DFT results

compound; symmetry; case; method; remark; result
HfS2 in space group P-3m1 doped to 1.7×10²¹ cm⁻³ with V on the Hf sublattice (11.1% of sites); -; bulk layered crystal, periodic array of neutral dopants, at the undoped r2SCAN+rVV10 lattice, no spin-orbit coupling; LAK on r2SCAN+rVV10 geometries; not checked against measurements; "doping-induced shift of the lowest sublevel of the split Ec (minority spin, ↓) -0.192 eV; spectral weight carried by the lowest level split from the bottom of the conduction band, for minority spin 55 %; doping-induced conduction-band-edge shift ΔEc for the second-lowest split component (minority spin) 0.179 eV; minority-spin spectral weight of the second-lowest level of the split conduction band edge 35 %; change on doping of the energy of the third-lowest level split off the conduction band edge, minority-spin channel 0.468 eV; third-lowest split CB-edge level spectral weight, minority spin 8 %"
transfer of one C atom from CHC* to the Si/Ti-terminated C54-TiSi2(131) surface (axes a < b < c) to give CH* and C*; -; -; r2SCAN+rVV10//rev-vdW-DF2; "not checked against measurements; the surface itself rearranges"; ΔE of reaction with adsorbates at infinite separation -0.07 eV
amorphous HfO2 on amorphous InGaZnO4; -; "O atom (bonded to 2 Zn at 1.87 to 2.12 Å, 1 Ga at 1.90 Å and 1 In at 2.29 Å; 4.5 Å from the defect's centre; 1.4 Å into the amorphous InGaZnO4 from the interface) at an O vacancy (charge +2; 2.4 Å into the amorphous InGaZnO4 from the interface) in a stack"; HSE06 ΔSCF; "atoms' shifts narrowly missed their lab check; one small model of the interface; includes a wider rearrangement of the stack; atoms move off their sites"; O 1s binding energy shift relative to the average inside the defect-free amorphous InGaZnO4 0.19 eV
Nb2N; #162; titanium diffusion via vacancies, on Nb's site, paired with a vacancy of Nb; optB86b-vdW on r2SCAN geometries; the same calculation in r2SCAN missed its lab check; diffusion activation energy at constant vacancy concentration 3.07 eV
fluorinated wurtzite ZnO(10-10), with 11.9 F per nm²; -; "O atom (in C5H7O2; bonded to C, and to 2 Zn of the surface) of reacted acetylacetone (enol) (split into C5H7O2 (on Zn) and H (on O)), coverage 0.75 per nm²"; r2SCAN on r2SCAN+rVV10 geometries; "the surface is metastable, as it has a lower form; other products may be lower"; "Bader atomic charge q(O) in the electronic ground state -1.25 e; QTAIM charge of O in the presence of the core hole, including the hole's charge -0.76 e; Bader electrons gained by the adsorbate upon core-hole creation (overestimates the charge transfer) 0.22"
diamond (C); -; magnesium-vacancy complex, in its lowest form at each charge; DFT-HSE06; -; "formation enthalpy change ΔHf of the defect (q = -2, EF = E_VBM) at -1.5% hydrostatic volumetric strain 281 meV; formation enthalpy change ΔHf of the defect (q = -2, EF = E_VBM) at +1.5% hydrostatic volumetric strain -285 meV; change in defect formation energy at -2% biaxial strain in the (001) plane, most favorable orientation, charge state -2, Fermi level at the VBM 318 meV; change in defect formation energy at +2% biaxial strain in the (001) plane, most favorable orientation, charge state -2, Fermi level at the VBM -1222 meV; formation energy at -1% strain under [110] uniaxial stress relative to the unstrained crystal, charge state -2, energetically most favourable orientation, Fermi level at the valence band maximum -33 meV; formation energy at +1% strain under [110] uniaxial stress relative to the unstrained crystal, charge state -2, energetically most favourable orientation, Fermi level at the valence band maximum -387 meV"
layered hexagonal (held flat) AlN with Zn on 8.33% of the cation sites and Zr on 8.33% of the cation sites; -; clamped to the wurtzite phase's (0001) plane at +3% biaxial strain, one quasi-random Al40Zn4Zr4N48 cell; r2SCAN+rVV10; -; "effective coordination number (ECN) of N 4.0; average bond length lav of N 1.919 Å"
gaseous MnCp(CO)(NCMe)⁻; -; quartet, rearranged, anion of: (acetonitrile)(carbonyl)(cyclopentadienyl)manganese; ωB97X-D3(BJ); a ground state's spin is unsure; zero point energy (ZPE) 3.710 eV